First-principles data

When Au(100) slab, initially bare, with Cl surface coverage of 11.9 atoms per square nanometre (1.34 nm² surface cell) is calculated with r2SCAN+rVV10 (remark: a rebuilt layer, which a real surface needn't reach; from a provisional projection), the mean ICOHP for Cl-Au pairs where the added Cl binds to 1 Au is -2.92 eV and the average covalent bond order ICOBI between Cl and Au for newly added Cl bonded to 1 Au is 0.49.